Calculations on La2ZnGa3Al4 (space group P-4m2) with GGA-PBEsol yield a density of states within about 0.4 eV of the Fermi level of 0.410 states/eV per atom. With AM05, we obtain for Nb(Mo) in wolframite-type NiMoO4 (1 in 4) a net spin moment of the cell of 7.061 μB and a largest spin moment on one atom of 1.388 μB. With HSE06, we obtain for the (110) facet of α-WP2 (8.7 Å film) a work function of 5.0 eV. Calculations on the (11-20) facet of trigonal ordered In0.5Al0.5As0.5Sb0.5 (space group No. 156) (10.8 Å film) with GGA-PBEsol yield a surface energy of 0.4 J/m². Calculations on v(Te) (q = 0) in a sheet of LaTe2S (32-atom cell) with r²SCAN (remark: doubtful) yield a work function of 5.0 eV. Calculations on monoclinic intermetallic NiRhCo8Pt (space group No. 8) with GGA-PBEsol yield a volume of 11 Å³ per atom. With SOGGA, we obtain for CsRbMn2Br6 (space group P-6m2) (remark: not the ground state) a formation energy of -1.3 eV per atom. Calculations on Sc substituting for Y (next to 2 Cu, 3 S and 1 Se) in Y4CuSeS2 (space group P2/m) (1 in 16) with r²SCAN yield a substitution energy of 0.4 eV. Calculations on the (10-10) facet of hexagonal intermetallic CoIn6Bi2 (space group No. 189) (13.8 Å film) with r²SCAN yield a work function of 4.3 eV. With SevenNet-0 (machine-learned potential), we obtain for rhombohedral intermetallic Pt2NiAl4 (space group No. 166) a volume of 15 Å³ per atom. Calculations on hexagonal intermetallic ZrCuAl (space group No. 187) with HSE06 yield a density of states within about 0.4 eV of the Fermi level of 0.431 states/eV per atom. With GGA-PBEsol, we obtain for cubic intermetallic BaSrIn (space group No. 216) a formation energy of -0.2 eV per atom. Calculations on Pt(Si) in ThSi2-type YSi2 (space group No. 141) (1 in 20) with HSE06 yield a substitution energy of -3.7 eV. With HSE06, we obtain for monoclinic intermetallic Ca2Pt2In3Sn (space group No. 8) a density of states within about 0.4 eV of the Fermi level of 0.301 states/eV per atom. With r²SCAN, we obtain for monoclinic ordered Ag2Cd0.5Hg0.5SiSeTe3 (space group No. 8) a formation energy of -0.2 eV per atom. Calculations on Mg(In) (site 2 of 2) in rhombohedral sodium scandium indium chloride (NaScIn2Cl6) (space group No. 146) (1 in 8) with r²SCAN yield a substitution energy of -0.3 eV. With SG4, we obtain for v(Zr) (q = 0) (3-fold site) in hexagonal zirconium indium nitride (Zr3InN2) (space group No. 194) (36-atom cell, from the pure elements) (remark: doubtful: it includes the strain energy of another functional's geometry) a formation energy of 3.0 eV. With GGA-PBEsol, we obtain for VMn2Zn (space group P4/mmm) (remark: doubtful) a density of states within about 0.4 eV of the Fermi level of 0.607 states/eV per atom, a spin polarisation near the Fermi level of -42.42 % and a largest spin moment on one atom of 1.880 μB. With LDA, we obtain for the (010) surface of BiGaSe3 (space group P21/m) (7.8 Å film) (remark: doubtful: the cells may differ in a second way, such as a distortion that only some of them made, so their differences needn't come from the stated change) an electron affinity of 4.2 eV. Calculations on O(i) (q = 0) in rhombohedral lithium iridium bismuth oxide (LiIrBi2O6) (space group No. 146) (30-atom cell, from the pure elements) with LDA (remark: doubtful: it includes the strain energy of another functional's geometry) yield a formation energy of 0.4 eV. Calculations on the (001) facet of monoclinic intermetallic La2Pd2Au3 (space group No. 12) (6.7 Å film) with HSE06 yield a work function of 4.5 eV. With PBEsol+SOC, we obtain for monoclinic Gd2Bi2S3O3 (space group No. 8) a magnetic moment of 1.4 μB per atom. With GGA-PBEsol, we obtain for Ta(Ti) in a sheet of titanium sulfide (TiS2) (6.25% Ta) a work function of 5.7 eV. With GGA-PBEsol, we obtain for the (010) surface of PtNi2B (space group Cmcm) (8.3 Å film) a work function of 5.3 eV.